DFT (r2SCAN) predicts that nitrogen at the [1-10] tilt Σ11 (332) symmetric coincidence-site-lattice grain boundary in FCC Cu (one solute atom per 1.20 nm²) (remark: not checked against measurements) has a free-surface segregation energy from an interstitial site in bulk Cu (negative if bound) (solute at its most stable site on either fracture surface) of -1.05 eV.